formula	space group	case	functional	remark	result
hexagonal close-packed lutecium	-	+1% equibiaxial strain in (0001)	GGA-PBEsol	-	D(E) averaged from about 0.2 eV below to about 0.2 eV above E$_F$ 1.580 states/eV per atom; ⟨v$_F$⟩ 3.341 10⁵ m/s; strain energy per atom 1.670 meV per atom; ⟨σ$_∥$⟩ (tension positive) 1.157 GPa
rhombohedral BiInNi$_2$O$_6$	No. 146	-	WC	-	D(E) averaged from about 0.2 eV below to about 0.2 eV above E$_F$ 0.477 states/eV per atom
PbSi3	C2/m	on the lattice of SnSi3	r²SCAN	doubtful	D(E) averaged from about 0.2 eV below to about 0.2 eV above E$_F$ 0.030 states/eV per atom
Pd4Se	P-421c	+1.5% uniaxial strain along [001]	rSCAN	-	D(E) averaged from about 0.2 eV below to about 0.2 eV above E$_F$ 0.463 states/eV per atom
hexagonal TiCu	No. 187	at a pressure of 4.5 GPa	SCAN	-	D(E) averaged from about 0.2 eV below to about 0.2 eV above E$_F$ 1.036 states/eV per atom; ⟨v$_F$⟩ 3.043 10⁵ m/s
orthorhombic Ba$_3$Al$_2$Sn$_2$	No. 71	+2.4% equibiaxial strain in (001)	r²SCAN	-	D(E) averaged from about 0.2 eV below to about 0.2 eV above E$_F$ 0.314 states/eV per atom; strain energy per atom 8.537 meV per atom; ⟨σ$_∥$⟩ (tension positive) 1.619 GPa
monoclinic Ni$_2$GeSi	No. 4	-	LDA	-	D(E) averaged from about 0.2 eV below to about 0.2 eV above E$_F$ 0.365 states/eV per atom
monoclinic InSn	No. 12	-	revTPSS	-	D(E) averaged from about 0.2 eV below to about 0.2 eV above E$_F$ 0.471 states/eV per atom; ⟨v$_F$⟩ 13.35 10⁵ m/s
rhombohedral PbRuO$_3$	No. 160	keeping the PbZrO$_3$ lattice	GGA-PBEsol	-	D(E) averaged from about 0.2 eV below to about 0.2 eV above E$_F$ 0.590 states/eV per atom; DOS spin polarization near E$_F$ -37.21 %; max. atomic spin moment m$_s$ 1.137 μB
V$_2$S$_3$Se	-	two-dimensional (2D) nanosheet, keeping the Mo$_2$S$_3$Se lattice	GGA-PBEsol	-	D(E) averaged from about 0.2 eV below to about 0.2 eV above E$_F$ 0.525 states/eV per atom; DOS spin polarization near E$_F$ -12.35 %; max. atomic spin moment m$_s$ 0.720 μB
cubic Cs$_2$TlNiF$_6$	No. 225	at a pressure of 15 GPa	RPBE	-	D(E) averaged from about 0.2 eV below to about 0.2 eV above E$_F$ 0.195 states/eV per atom; DOS spin polarization near E$_F$ -62.44 %; max. atomic spin moment m$_s$ 1.353 μB
tetragonal CoNiGeSi	No. 99	keeping the PtNiGeSi lattice	GGA-PBEsol	-	D(E) averaged from about 0.2 eV below to about 0.2 eV above E$_F$ 0.594 states/eV per atom; ⟨v$_F$⟩ 2.823 10⁵ m/s; max. atomic spin moment m$_s$ 0.278 μB
tetragonal Sc$_2$Ru$_3$Cu$_3$C$_2$	No. 115	-	revPBE	-	D(E) averaged from about 0.2 eV below to about 0.2 eV above E$_F$ 0.343 states/eV per atom
tetragonal MnNiO$_2$	No. 141	-	GGA-PBEsol	-	D(E) averaged from about 0.2 eV below to about 0.2 eV above E$_F$ 0.631 states/eV per atom; DOS spin polarization near E$_F$ -2.58 %; max. atomic spin moment m$_s$ 4.082 μB
trigonal NbMoN$_2$	No. 164	+1% equibiaxial strain in (0001)	r2SCAN+rVV10	-	D(E) averaged from about 0.2 eV below to about 0.2 eV above E$_F$ 0.399 states/eV per atom; ⟨v$_F$⟩ 5.886 10⁵ m/s
orthorhombic Fe$_2$PtPd$_2$Ni$_3$	No. 25	-	r²SCAN	-	D(E) averaged from about 0.2 eV below to about 0.2 eV above E$_F$ 0.593 states/eV per atom; DOS spin polarization near E$_F$ -57.32 %; max. atomic spin moment m$_s$ 3.417 μB